Calculated properties

| compound | space group | functional | remark | ΔH$_{f}$ [eV/atom] |
|---|---|---|---|---|
| Fe2S3 | C2/m | HSE06 | doubtful: the cell isn't fully relaxed | -0.38 |
| ilmenite ZnSnO$_{3}$ | - | HSE06 | - | -1.60 |
| Ta1 Ti5 | Amm2 | PBEsol | - | 0.06 |
| C$_{18}$H$_{12}$N$_{2}$Se$_{2}$ | P$\bar{1}$ | HSE06+D3(BJ) | doubtful: it relaxed to a cell whose proportions differ from the given one's by over 8% | 0.05 |
| Ag2 Co4 Mo1 Ti1 | P$\bar{4}$m2 | r2SCAN | - | 0.40 |
| Mg3 Se2 Sn3 Te4 | C2/m | PET-MAD-S 1.6 (machine-learned potential) | - | -0.69 |
| Cd1 Hg1 S1 Se1 | I$\bar{4}$m2 | r2SCAN | - | -0.49 |
| Au3 La4 Zn1 | Pmm2 | PBEsol | - | -0.64 |
| MgSc2O | R-3m | r2SCAN | - | -1.60 |
| Bi1 Br6 Cs1 Sn1 | P312 | PBEsol | - | -1.15 |
| Nb3Co2Al3 | P-62m | r2SCAN+rVV10 | - | -0.27 |
| Mo3 Ta2 V2 | C2/m | LAK | doubtful: it includes the strain energy of another functional's geometry | -0.09 |